Within GGA-PBEsol, In2Ge2Ga2TeSe5 in Amm2 is found to have a density ρ of 6.220 g/cm^3, an average nearest-neighbor distance of 2.740 angstrom, a lattice parameter along the a axis of 5.613 angstrom, a length of lattice vector b of 5.620 angstrom, a c of 17.55 angstrom and an average bond length from Te to its 5 closest atoms of 2.826 angstrom.

Within r²SCAN, Al2BInP4 in R3m is found to have a density ρ of 3.213 g/cm^3, an average nearest-neighbor distance of 2.249 angstrom, a lattice parameter along the a axis of 3.798 angstrom, a c of 37.67 angstrom and an average first-shell bond length around the P site of 2.315 angstrom.

Within r²SCAN, CoF3 in R-3c is found to have a density ρ of 4.106 g/cm^3 and an average nearest-neighbor distance of 1.915 angstrom. Experimentally, it has a density of 3.88 g/cm³ (hexagonal).

Within r²SCAN, Rh3Pt3Au2Zn4 in I4/mmm is found to have a density ρ of 14.80 g/cm^3, an average nearest-neighbor distance of 2.617 angstrom, a lattice parameter along the a axis of 4.206 angstrom, a c of 19.65 angstrom, an average bond length from Pt to its 12 closest atoms of 2.771 angstrom and an average bond length from Rh to its 12 closest atoms of 2.771 angstrom.

ordered MgS0.8Te0.2 in I-4m2 was studied in r²SCAN, where its density ρ equals 2.546 g/cm^3, its average nearest-neighbor distance equals 2.497 angstrom, its lattice parameter along the a axis equals 4.140 angstrom, its c equals 28.72 angstrom and its Mg-site bond length averaged over the 4 nearest neighbours equals 2.523 angstrom.

Within r²SCAN, AlIn3N6Sc2 in P3m1 is found to have a density ρ of 6.570 g/cm^3, an average nearest-neighbor distance of 2.235 angstrom, a lattice parameter along the a axis of 3.198 angstrom, a c of 15.56 angstrom and an Al-site bond length averaged over the 6 nearest neighbours of 2.155 angstrom.

NbNi3Si4 in R3 was studied in r²SCAN, where its density ρ equals 6.284 g/cm^3, its average nearest-neighbor distance equals 2.365 angstrom, its lattice parameter along the a axis equals 6.425 angstrom, its c equals 8.456 angstrom and its Ni-site bond length averaged over the 13 nearest neighbours equals 2.653 angstrom.

Within r2SCAN+D3(BJ), Zr2SnPtTe8 in P3m1 is found to have a density ρ of 7.048 g/cm^3, an average nearest-neighbor distance of 2.860 angstrom, a lattice parameter along the a axis of 4.038 angstrom, a c of 25.30 angstrom and a Te-site bond length averaged over the 3 nearest neighbours of 2.862 angstrom.